KScAlTaO₆ [P4mm]
functional: DFT (PBE)
remark: doubtful
harmonic average of the effective mass of holes over crystal directions: 1.632 m0

MgZnPI [P3m1]
functional: PBE+D3
remark: doubtful
harmonic average of the effective mass of holes over crystal directions: 0.512 m0

In₂GaAl₃N₆ [Cm], uniaxially strained by -1.6% along [010]
functional: DFT (PBEsol)
remark: doubtful
harmonic average of the effective mass of holes over crystal directions: 0.564 m0

ordered AlSb₀.₅As₀.₅ [P3m1]
functional: DFT (PBE)
remark: doubtful: the gap is so narrow that the bands may be inverted
harmonic average of the effective mass of holes over crystal directions: 0.207 m0

Sr2Ca2As2O [Cmm2]
functional: rev-vdW-DF2
harmonic average of the effective mass of holes over crystal directions: 0.338 m0

In₂Ga₂AlN₅ [C222₁], uniaxially strained by +0.5% along [010]
functional: TASK
harmonic average of the effective mass of holes over crystal directions: 0.402 m0

Ag₄SrSe₂I₂ [P4/mmm]
functional: DFT (PBEsol)
harmonic average of the effective mass of holes over crystal directions: 0.420 m0

PbSeO3, sheet, +1.5% biaxial strain in its plane
functional: DFT-LDA
harmonic average of the effective mass of holes over crystal directions: 2.295 m0